compound, symmetry, functional, lowest optical phonon at the zone centre (negative if imaginary) [cm⁻¹]
V2ZnN (vanadium zinc nitride), R-3m, PET-OMat-S (machine-learned potential), 122.6
Na2AgCl3 (sodium silver chloride), I4/mmm, AM05, 38.88
Au-Ag-Sn compound Au3Ag4Sn2, C2/m, PET-OMAD-S (machine-learned potential), 43.34
CaCu2Al, P63/mmc, PET-OMAD-S (machine-learned potential), 52.97
MnCr2O8 (manganese chromium oxide), P-3, rVV10, 73.93
BaSrZr2O6 (barium strontium zirconium oxide), I-42m, rigid-ion Morse (force field), 28.72
TaGeSb, P4/nmm, PBEsol, 77.19
Ba-Sr-In compound BaSr2In3, P4/mmm, PBEsol, 55.73